First-principles data

Q: What does rev-vdW-DF2//r2SCAN+rVV10 give for MoO2Cl2 adsorbed on a full inhibitor layer of tris(dimethylamino)(methyl)silane (bound by SiMe(NMe2)3 + H* → SiC5H15N2* + C2H7N; 1.4 per nm²), less one molecule per cell, on a-SiO₂ slab with 4.1 surface OH per nm² (in-plane cell area 1.45 nm²) (remark: not checked against measurements; one patch of a glass that a learned potential made; the slab has a lower form)?
A: The adsorption energy for molecular (undissociated) adsorption, negative if favorable is -0.67 eV.